DFT results

1. CoAl2TeO8 in Cmmm: PET-OMat-S (machine-learned potential) lowest optical phonon at the zone centre (negative if imaginary) 115.2 cm⁻¹